Calculated properties

the aqueous cleavage of the Si-O bond of Si(CH3)(OH)2-OH (a cluster model of a low-k organosilicate) by HF with H3O⁺, 3 further explicit waters, etchant at 1 mol/L, its parts already together, associative path; ωB97M-V/SMD//B3LYP-D4 (remark: this method missed its lab check); ΔG$_{RC}$ relative to isolated reactants (T = 25 °C): 22.8 kJ mol⁻¹; free energy of activation from the separated reactants to the first transition state at 25 °C (Si–F bond formation with 3 hydrogen transfers): 65.0 kJ mol⁻¹; free-energy difference at 25 °C (first intermediate, an adduct, minus separated reactants): 20.2 kJ mol⁻¹; relative free energy at 25 °C of the adduct formed as the second intermediate, with the sum of the isolated reactants set to zero: 20.0 kJ mol⁻¹; Gibbs free energy of the product complex relative to the separated reactants at 25 °C: -8.7 kJ mol⁻¹
Si-O bond breaking by F⁻(aq) in SiO$_2$ modeled as a Si(OH)F$_2$-OSiH$_3$ cluster, no further explicit waters, etchant at 1 mol/L, associative path; r2SCAN-D4/SMD//B3LYP-D4 (remark: this method missed its lab check; with so few waters the separated reactants lie too high, so the etchant seems too reactive); ΔG$_{RC}$ relative to isolated reactants (T = 25 °C): -72.0 kJ mol⁻¹; Gibbs free energy of the first transition state (Si-F bond formation and H transfer) relative to the separated reactants at 25 °C: -40.9 kJ mol⁻¹; free energy ΔG of the reaction intermediate referenced to infinitely separated reactants (adduct, 25 °C): -103.0 kJ mol⁻¹; G$_{rel}$ of transition state 2 (H transfer and Si–O bond rupture, 25 °C, zero at the isolated reactants): -17.6 kJ mol⁻¹; Gibbs free energy of the product complex relative to the separated reactants at 25 °C: -63.6 kJ mol⁻¹
the aqueous cleavage of the Ti-N bond of Ti(OH)3-NH2 (a cluster model of the oxidised surface of a nitride of Ti) by H2O2 (keeping its O-O bond), 3 further explicit waters, etchant at 1 mol/L, a path on which the metal first binds the new group; r2SCAN-D4/SMD//B3LYP-D4 (remark: this method missed its lab check; includes the metal's uptake of water; the metal may hold too few waters); ΔG$_{RC}$ relative to isolated reactants (T = 25 °C): -15.1 kJ mol⁻¹; ΔG$_{TS1}$ relative to the sum of the isolated reactants (Ti–O bond making, T = 25 °C): -6.2 kJ mol⁻¹; G$_{rel}$ of the 1st intermediate (intact bond, new metal-bound group other than H2O, T = 25 °C, referenced to separated reactants): -15.1 kJ mol⁻¹; Gibbs free energy of the second transition state (H transfer) relative to the separated reactants at 25 °C: 14.0 kJ mol⁻¹; ΔG of the second intermediate vs. separated reactants (bond intact, new ligand other than H2O on the metal, 25 °C): -27.2 kJ mol⁻¹; G$_{rel}$ of TS3 (Ti–O formation + H transfer, 25 °C, zero at isolated reactants): -43.3 kJ mol⁻¹
Si–Ge bond oxidation by peracetic acid in water (Si(OH)$_3$–GeH$_3$ cluster model of SiGe), microsolvated by 3 additional H2O, c(etchant) = 1 mol/L, oxidation in multiple steps; r2SCAN-D4/SMD//B3LYP-D4 (remark: this method missed its lab check); ΔG$_{RC}$ relative to isolated reactants (T = 25 °C): 15.9 kJ mol⁻¹; Gibbs free energy of the first transition state (Si-O bond formation and H transfer) relative to the separated reactants at 25 °C: 70.3 kJ mol⁻¹; free-energy difference at 25 °C (first intermediate, an adduct, minus separated reactants): 50.0 kJ mol⁻¹; relative free energy at 25 °C of the adduct formed as the second intermediate, with the sum of the isolated reactants set to zero: 36.7 kJ mol⁻¹; Gibbs energy of the third transition state relative to the separated reactants (Ge-O forms, Si-Ge breaks, O-O breaks and H transfer, 25 °C): 31.2 kJ/mol; Gibbs free energy of the product complex relative to the separated reactants at 25 °C: -456.0 kJ mol⁻¹
Ge-Si bond breaking by F⁻(aq) in SiGe modeled as a Ge(SiH$_3$)(OH)$_2$-SiH$_3$ cluster, no further explicit waters, etchant at 1 mol/L, associative path; r2SCAN-D4/SMD//B3LYP-D4 (remark: this method missed its lab check; with so few waters the separated reactants lie too high, so the etchant seems too reactive); ΔG$_{RC}$ relative to isolated reactants (T = 25 °C): -34.1 kJ mol⁻¹; ΔG$_{TS1}$ relative to the sum of the isolated reactants (Ge–F bond making, T = 25 °C): -21.6 kJ mol⁻¹; free-energy difference at 25 °C (first intermediate, an adduct, minus separated reactants): -39.6 kJ mol⁻¹; relative free energy of TS2 at 25 °C (Ge-Si cleavage, separated reactants taken as zero): 34.8 kJ mol⁻¹; ΔG(IM2) relative to isolated reactants (bond cleaved, new group on central atom, T = 25 °C): 28.4 kJ mol⁻¹; Gibbs free energy of TS3 (H transfer) relative to the separated reactants at 25 °C: 29.3 kJ mol⁻¹
Si–C bond cleavage in the SiC or SiCO cluster model Si(OH)$_3$-CH(SiH$_3$)$_2$ by HF$_2$⁻ in aqueous solution, associative pathway, 3 additional explicit waters, etchant concentration 1 mol/L; ωB97M-V/SMD//B3LYP-D4 (remark: this method missed its lab check); ΔG$_{RC}$ relative to isolated reactants (T = 25 °C): 9.4 kJ mol⁻¹; ΔG$_{TS1}$ relative to the sum of the isolated reactants (Si–F bond making, T = 25 °C): 52.0 kJ mol⁻¹; free energy ΔG of the reaction intermediate referenced to infinitely separated reactants (adduct, 25 °C): 35.1 kJ mol⁻¹; ΔG of TS2 vs. separated reactants (Si–C cleavage + H transfer, 25 °C): 118.0 kJ mol⁻¹; Gibbs free energy of the product complex relative to the separated reactants at 25 °C: -77.7 kJ mol⁻¹
aqueous cleavage of the Si-H bond of Si(OSiH3)3-H (a cluster model of silicon's native oxide) by water (helped by ethylenediamine), associative pathway, 3 additional explicit waters, etchant concentration 1 mol/L; ωB97M-V/SMD//B3LYP-D4 (remark: this method missed its lab check); ΔG$_{RC}$ relative to isolated reactants (T = 25 °C): 29.1 kJ mol⁻¹; Gibbs free energy of the first transition state (Si-O bond formation and H transfer) relative to the separated reactants at 25 °C: 54.3 kJ mol⁻¹; free energy ΔG of the reaction intermediate referenced to infinitely separated reactants (adduct, 25 °C): 28.4 kJ mol⁻¹; G$_{rel}$ of TS2 (Si-H scission, 2 H transfers, T = 25 °C, isolated reactants as zero): 68.0 kJ mol⁻¹; Gibbs free energy of the product complex relative to the separated reactants at 25 °C: -76.0 kJ mol⁻¹
attack of F⁻(aq) that cleaves the Hf–O linkage in HfF$_3$–OSi(OH)$_3$ (a molecular model of hafnium silicate), with 3 extra explicit water molecules and 1 M etchant, route where the new group first attaches to the metal; LC-ωPBE-D3(BJ)/SMD//B3LYP-D4 (remark: this method missed its lab check; includes the metal's uptake of water; the metal may hold too few waters; forms with a further bridge, which can be much lower, were left out); ΔG$_{RC}$ relative to isolated reactants (T = 25 °C): -89.1 kJ mol⁻¹; ΔG$_{TS1}$ relative to the sum of the isolated reactants (Hf–F bond making, T = 25 °C): -50.3 kJ mol⁻¹; G$_{rel}$ of the 1st intermediate (intact bond, new metal-bound group other than H2O, T = 25 °C, referenced to separated reactants): -111.5 kJ mol⁻¹; relative Gibbs energy of TS2 (2 H transfers, 25 °C, separated reactants = 0): -79.3 kJ mol⁻¹; ΔG of the second intermediate vs. separated reactants (bond intact, new ligand other than H2O on the metal, 25 °C): -84.7 kJ mol⁻¹; Gibbs free energy of the product complex relative to the separated reactants at 25 °C: -91.5 kJ mol⁻¹
HCl attack on a Si(OH)F$_2$-OSiH$_3$ cluster representing SiO$_2$ with Si–O bond rupture in aqueous medium, 3 additional explicit water molecules, 1 M preassociated etchant, associative pathway; ωB97M-V/C-PCM//B3LYP-D4 (remark: this method missed its lab check); ΔG$_{RC}$ relative to isolated reactants (T = 25 °C): 23.5 kJ mol⁻¹; ΔG$_{TS1}$ relative to the sum of the isolated reactants (Si–Cl bond making, T = 25 °C): 54.0 kJ mol⁻¹; free energy ΔG of the reaction intermediate referenced to infinitely separated reactants (adduct, 25 °C): 54.9 kJ mol⁻¹; G$_{rel}$ of transition state 2 (H transfer and Si–O bond rupture, 25 °C, zero at the isolated reactants): 83.5 kJ mol⁻¹; Gibbs free energy of the product complex relative to the separated reactants at 25 °C: 60.6 kJ mol⁻¹
the aqueous cleavage of the Si-Si bond of Si(SiH3)(OH)F-SiH3 (a cluster model of silicon) by HF, 3 further explicit waters, etchant at 1 mol/L, associative path; DLPNO-CCSD(T)/CBS//B3LYP-D4 plus ωB97M-V/SMD solvation (remark: this method missed its lab check); ΔG$_{RC}$ relative to isolated reactants (T = 25 °C): 22.7 kJ mol⁻¹; free energy of activation from the separated reactants to the first transition state at 25 °C (Si–F bond formation with 2 hydrogen transfers): 44.2 kJ mol⁻¹; free-energy difference at 25 °C (first intermediate, an adduct, minus separated reactants): 35.0 kJ mol⁻¹; ΔG(TS2, Si–Si cleavage) vs. separated reactants at 25 °C: 89.5 kJ mol⁻¹; ΔG(IM2) relative to isolated reactants (bond cleaved, new group on central atom, T = 25 °C): 72.3 kJ mol⁻¹; Gibbs free energy of the product complex relative to the separated reactants at 25 °C: -107.2 kJ mol⁻¹
NH$_3$ attack on a Si(OSiH$_3$)(OH)$_2$-OSiH$_3$ cluster representing SiO$_2$ with Si–O bond rupture in aqueous medium, associative pathway, 3 additional explicit waters, etchant concentration 1 mol/L; ωB97M-V/SMD//B3LYP-D4 (remark: this method missed its lab check); ΔG$_{RC}$ relative to isolated reactants (T = 25 °C): 16.0 kJ mol⁻¹; ΔG$_{TS1}$ relative to the sum of the isolated reactants (Si–N bond making, T = 25 °C): 54.2 kJ mol⁻¹; free-energy difference at 25 °C (first intermediate, an adduct, minus separated reactants): 43.0 kJ mol⁻¹; G$_{rel}$(TS2) at 25 °C (Si–O bond making, isolated reactants = 0): 84.2 kJ mol⁻¹; relative free energy at 25 °C of the adduct formed as the second intermediate, with the sum of the isolated reactants set to zero: 81.0 kJ mol⁻¹; TS3 Gibbs energy vs. free reactants (3 H transfers, 25 °C): 121.9 kJ mol⁻¹
Si–C bond cleavage in the SiC or SiCO cluster model Si(OH)$_3$-CH$_2$SiH$_3$ by HF$_2$⁻ in aqueous solution, associative pathway, 2 additional explicit waters, etchant concentration 1 mol/L; ωB97M-V/C-PCM//B3LYP-D4 (remark: this method missed its lab check); ΔG$_{RC}$ relative to isolated reactants (T = 25 °C): 4.9 kJ mol⁻¹; ΔG$_{TS1}$ relative to the sum of the isolated reactants (Si–F bond making, T = 25 °C): 54.9 kJ mol⁻¹; free energy ΔG of the reaction intermediate referenced to infinitely separated reactants (adduct, 25 °C): 34.6 kJ mol⁻¹; ΔG of TS2 vs. separated reactants (Si–C cleavage + H transfer, 25 °C): 141.5 kJ mol⁻¹; Gibbs free energy of the product complex relative to the separated reactants at 25 °C: -81.4 kJ mol⁻¹
Si–Ge bond oxidation in Si(GeH$_3$)(OH)$_2$-GeH$_3$ (SiGe model cluster) by aqueous ClO⁻, microsolvated by 3 additional H2O, c(etchant) = 1 mol/L, oxidation in multiple steps; ωB97M-V/SMD//B3LYP-D4 (remark: this method missed its lab check); ΔG$_{RC}$ relative to isolated reactants (T = 25 °C): 15.8 kJ mol⁻¹; free energy ΔG of the reaction intermediate referenced to infinitely separated reactants (adduct, 25 °C): 26.7 kJ mol⁻¹; Gibbs energy of the second transition state relative to the separated reactants (Ge-O forms, Si-Ge breaks and O-Cl breaks, 25 °C): 40.0 kJ/mol; Gibbs free energy of the product complex relative to the separated reactants at 25 °C: -438.3 kJ mol⁻¹
ring opening of SiH$_2$(SiH$_2$)$_3$ (an amorphous Si cluster model) by OH⁻ in aqueous solution at the Si-Si bond of SiH$_2$-SiH$_2$, extra explicit H2O: 3, etchant: 1 mol/L, pathway: direct, no adduct; ωB97M-V/SMD//B3LYP-D4 (remark: this method missed its lab check); ΔG$_{RC}$ relative to isolated reactants (T = 25 °C): 30.7 kJ mol⁻¹; G$_{rel}$ of the first TS (Si-O forming, Si-Si breaking) at 25 °C, referenced to the free reactants: 52.8 kJ mol⁻¹; Gibbs free energy change from the separated reactants to the bond-cleaved intermediate bearing a new group on the central atom at 25 °C: -26.1 kJ mol⁻¹; Gibbs free energy of the second transition state (H transfer) relative to the separated reactants at 25 °C: -8.2 kJ mol⁻¹; Gibbs free energy of the product complex relative to the separated reactants at 25 °C: -122.7 kJ mol⁻¹
aqueous Si(GeH$_3$)F$_2$-GeH$_3$ + OH⁻ reaction (Si–Ge cleavage, SiGe cluster model), associative pathway, 3 additional explicit waters, etchant concentration 1 mol/L; r2SCAN-D4/SMD//B3LYP-D4 (remark: this method missed its lab check); ΔG$_{RC}$ relative to isolated reactants (T = 25 °C): 37.9 kJ mol⁻¹; free-energy difference at 25 °C (first intermediate, an adduct, minus separated reactants): -49.8 kJ mol⁻¹; relative free energy of TS2 at 25 °C (Si-Ge cleavage, separated reactants taken as zero): -27.2 kJ mol⁻¹; ΔG(IM2) relative to isolated reactants (bond cleaved, new group on central atom, T = 25 °C): -42.0 kJ mol⁻¹; Gibbs free energy of TS3 (H transfer) relative to the separated reactants at 25 °C: -47.8 kJ mol⁻¹; Gibbs free energy of the product complex relative to the separated reactants at 25 °C: -142.8 kJ mol⁻¹
the aqueous oxidation of the Si-Si bond of SiH2(OH)-SiH2F (a cluster model of silicon) by peracetic acid, 3 further explicit waters, etchant at 1 mol/L, multistep oxidation; ωB97M-V/C-PCM//B3LYP-D4 (remark: this method missed its lab check); ΔG$_{RC}$ relative to isolated reactants (T = 25 °C): 16.5 kJ mol⁻¹; G$_{rel}$ (intermediate, scissile bond intact, 25 °C, zero at separated reactants): 43.1 kJ mol⁻¹; ΔG(TS2) vs. separated reactants (Si–O forming, Si–Si and O–O breaking, 25 °C): 75.2 kJ mol⁻¹; Gibbs free energy of the product complex relative to the separated reactants at 25 °C: -557.2 kJ mol⁻¹